Task: estimate the DD-PBE0 on HSE06 geometries result for N on O's site next to interstitial F in monoclinic ZrO2 (P21/c) (charge -1, spin 1/2, on the O site with 3 Zr at a mean 2.09 Å, about C1 symmetry, nucleus: Zr with 6 O at 2.08 to 2.32 Å, 1 N at 2.12 Å and 1 F at 2.28 Å, 2.12 Å from the atom with the most spin) (remark: this charge is never the stable one; the sign means little, as η is near 1).
Answer: ⁹¹Zr quadrupole coupling constant C<sub>Q</sub> 18.4 MHz

Task: estimate the PBEsol on HSE06 geometries result for C on O's site next to Mg on Hf's site in HfZrO4 (Pc) (polar orthorhombic phase, Hf and Zr in alternate (001) planes, charge -1, spin 1/2, on the O site with 2 Hf and 1 Zr at a mean 2.11 Å, about C1 symmetry, nucleus: Zr with 7 O at 2.02 to 2.28 Å and 1 C at 2.54 Å, 2.54 Å from the atom with the most spin).
Answer: ⁹¹Zr quadrupole coupling constant C<sub>Q</sub> 22.1 MHz and net spin within the atom's Voronoi cell 0.017 electrons

Task: estimate the hybrid DFT (HSE06) result for the N-F pair (NO–FO) in zircon-type ZrSiO<sub>4</sub> (charge +1, spin 1/2, about Cs symmetry, nucleus: Zr with 6 O at 2.07 to 2.25 Å, 1 N at 2.22 Å and 1 F at 2.61 Å, 2.22 Å from the atom with the most spin).
Answer: ⁹¹Zr quadrupole coupling constant C<sub>Q</sub> -47.6 MHz, electric field gradient asymmetry parameter 0.15, net spin within the atom's Voronoi cell -0.005 electrons, s-orbital spin population in the atom's PAW sphere -0.003 electrons, site-projected net spin of p character (PAW sphere) -0.001 electrons and d-projected spin magnetization within the atom's PAW sphere -0.006 electrons